First-principles data

With evGW0 from r2SCAN, we obtain for ordered Ge0.75Si0.25O2 [Immm, #71] a minimum direct band gap (evGW0) of 5.51 eV.